DFT results

With r²SCAN, we obtain for Y$_3$Zn$_4$Al$_7$ (C2/m) a formation energy per atom of -0.45 eV atom⁻¹.

With r²SCAN, we obtain for Sc$_8$CoAl$_3$ (P6$_3$mc) a zz component of the Co electric-field-gradient tensor in its principal axis system of 1.09 ×10²¹ V/m², a η of the EFG at Co of 0.00, an absolute value of the nuclear quadrupole coupling constant of cobalt of 11.1 MHz, a highest ν$_{NQR}$(Co) of 2.37 MHz, a zz component of the Al electric-field-gradient tensor in its principal axis system of 1.09 ×10²¹ V/m² and a η of the EFG at Al of 0.47.

With r²SCAN, we obtain for Ti6CN (P-31c) a per-atom electron population of the occupied Ti(3d) states of 2.8, a titanium 3d band centre (filled states only, Fermi level at zero) of -1.41 eV, a per-atom electron population of the occupied C(2p) states of 3.4, a carbon 2p band centre (filled states only, Fermi level at zero) of -3.38 eV, a per-atom electron population of the occupied N(2p) states of 4.2 and a nitrogen 2p band centre (filled states only, Fermi level at zero) of -5.12 eV.

Calculations on PbN2Cl2 (C2/m, No. 12) with r2SCAN shifted to the HSE06 gap with spin–orbit coupling yield a refractive index at 589 nm at 21° to the c axis of 1.81, a refractive index n$_b$ at 589 nm of 1.91 and a RI at 589 nm (vibration direction 12° from a) of 1.94.

With r2SCAN+rVV10, we obtain for C$_{11}$H$_{11}$BrN$_2$O$_2$ (P2$_1$) an energy above the convex hull of 329 meV per atom, a cohesive energy per atom of 4.81 eV atom⁻¹ and a mass per unit volume of 1.82 g/cm3.

Calculations on BaBi$_3$Sb (P$\bar{1}$) with r2SCAN+rVV10 yield a Fermi-level DOS including spin-orbit effects of 0.44 per eV per atom.

With r2SCAN+rVV10 shifted to the HSE06 gap, we obtain for C$_7$H$_7$ClCuNO (P2$_1$/c) a RI at 589 nm (vibration direction 13° from a) of 1.69, a refractive index n$_b$ at 589 nm of 1.97 and a refractive index at 589 nm at 20° to the c axis of 1.98.

With r²SCAN, we obtain for Ni$_2$Cu$_6$Au (R$\bar{3}$m) a calculated E$_g$ (with SOC) of 0.00 eV.

Calculations on NaScBr3 (P-1) with r2SCAN+rVV10 shifted to the HSE06 gap yield a long-wavelength refractive index of 2.29, an electronic dielectric constant of 5.23, a 589 nm refractive index of 2.27, a long-wavelength birefringence of 0.706, a 589 nm birefringence of 1.400 and a lowest photon energy with direct absorption coefficient α$_{dir}$ ≥ 1 μm⁻¹ of 1.18 eV.

Calculations on Li$_3$Tl$_3$CdCl$_8$ (R$\bar{3}$m) with HSE yield a calculated band gap of 2.93 eV.

Calculations on Sm$_4$O$_4$Se$_3$ (Amm2) with r²SCAN yield a modulus of rigidity (G) of 35.6 GPa, a modulus of elasticity of 94.7 GPa, a Poisson's ratio ν of 0.33, a mass per unit volume of 7.09 g/cm3, a bulk modulus B of 91.4 GPa and a universal anisotropy factor A$_U$ of 4.1. In the lab, Sm4O4Se3 (phase not stated) shows a density of 7.08 g/cm³ (directly measured density).

Calculations on VCoGe (Pnma) with r²SCAN yield a maximum spin moment within an atomic sphere of 1.51 Bohr magnetons and an energy of the lowest competing magnetic order relative to the lowest altermagnetic order of -2.8 meV per magnetic atom.

Calculations on C$_{18}$H$_{48}$GeSi$_3$Sn (R3) with r2SCAN+rVV10 yield an energy separation between the two highest valence bands of 0.00 eV.

With r²SCAN, we obtain for V$_6$WFe$_5$ (Immm) a magnitude of m$_s$(W) with SOC of 0.46 Bohr magnetons, a magnitude of m$_s$(Fe) with SOC of 2.48 Bohr magnetons and a net spin magnetic moment including spin–orbit interaction of 3.87 μB per formula unit.

Calculations on La$_{12}$Cu$_5$In (Immm) with r²SCAN yield a calculated band gap of 0.00 eV.

With r²SCAN, we obtain for Sc2PtGa3 (Fmmm) a nearest-neighbour Ga–Ga distance of 2.49 angstrom, a nearest-neighbour Pt–Ga distance of 2.49 angstrom, a nearest-neighbour Sc–Ga distance of 2.95 angstrom and a nearest-neighbour Sc–Pt distance of 2.96 angstrom.